With PBEsol, we obtain for WSi2C3 in P3m1, #156 (remark: doubtful: it includes the strain energy of another functional's geometry) a heat of formation of 0.1 eV atom⁻¹.

With PBE, we obtain for CsCuMoS4 in F-43m (remark: doubtful: it includes the strain energy of another functional's geometry) a heat of formation of -0.6 eV atom⁻¹.

With PBEsol, we obtain for Ag6AlSb in Pmm2, #25 (remark: doubtful: it includes the strain energy of another functional's geometry) a heat of formation of 0.0 eV atom⁻¹.

Calculations on Ta3Ga in Pm-3n with PET-OMat-S (machine-learned potential) yield a heat of formation of -0.1 eV atom⁻¹.

With PBEsol, we obtain for CaCuSe2 in P4/mmm a heat of formation of -0.9 eV atom⁻¹.

With LDA, we obtain for InCuO in Cmme, #67 a heat of formation of -0.6 eV atom⁻¹.

Calculations on CuMg4As3 in P-6m2 with rSCAN (remark: doubtful: it includes the strain energy of another functional's geometry) yield a heat of formation of -0.3 eV atom⁻¹.

Calculations on Al3AsSb2 in P3m1, #156 with LDA (remark: doubtful: it includes the strain energy of another functional's geometry) yield a heat of formation of -0.2 eV atom⁻¹.

Calculations on AuAsO2 in R-3m, #166 with r2SCAN (remark: doubtful: it includes the strain energy of another functional's geometry) yield a heat of formation of -0.4 eV atom⁻¹.

With PBE+U, we obtain for Sr3RuCoO7 in I4mm, #107 a heat of formation of -2.3 eV atom⁻¹.

Calculations on NbSn2S6 in P-3m1, #164 with PBE+D3(BJ) yield a heat of formation of -0.7 eV atom⁻¹.

Calculations on Pb4HgS5 in I-4m2, #119 with LDA (remark: doubtful: it includes the strain energy of another functional's geometry) yield a heat of formation of -0.3 eV atom⁻¹.

With PBE, we obtain for Hf2Au3In3 in Amm2, #38 (remark: doubtful: it includes the strain energy of another functional's geometry) a heat of formation of -0.2 eV atom⁻¹.

Calculations on SnSi2Ge3 in P3m1, #156 with SevenNet-l3i5 (machine-learned potential) yield a heat of formation of 0.0 eV atom⁻¹.

Calculations on Au3Cl2Br in Immm, #71 with PBEsol (remark: doubtful: it includes the strain energy of another functional's geometry) yield a heat of formation of 0.2 eV atom⁻¹.

Calculations on NaBiSeTe in R3m, #160 with PBEsol yield a heat of formation of -0.7 eV atom⁻¹.

Calculations on Mn2AsBr in P3m1, #156 with TPSS (remark: doubtful: it includes the strain energy of another functional's geometry) yield a heat of formation of -0.1 eV atom⁻¹.

Experiment gives WO2 (P21/c) a formation enthalpy of -570 kJ/mol (298 K). Calculations on rutile WO2 with PBEsol (remark: doubtful: it includes the strain energy of another functional's geometry) yield a heat of formation of -2.0 eV atom⁻¹.

In experiments on SrHfO3 (Pnma), the formation enthalpy is -426.26 kcal/mol (298 K). With PBE, we obtain for SrHfO3 in P4/mbm, #127 a heat of formation of -3.5 eV atom⁻¹.

Calculations on Pb4S3Se in P2/c, #13 with PBE yield a heat of formation of -0.5 eV atom⁻¹.

Calculations on Y2Ge2O5 in P-3m1 with SevenNet-l3i5 (machine-learned potential) (remark: doubtful: it includes the strain energy of another functional's geometry) yield a heat of formation of -2.1 eV atom⁻¹.

With MACE-MPA-0 (machine-learned potential), we obtain for Ag3Pt3Si2 in Pmmm, #47 a heat of formation of -0.1 eV atom⁻¹.

Calculations on PdPtTe2 in P-3m1 with SevenNet-0 (machine-learned potential) yield a heat of formation of -0.3 eV atom⁻¹.

With PET-MAD-S 1.6 (machine-learned potential), we obtain for InGa3N4 in P3m1 a heat of formation of -0.5 eV atom⁻¹.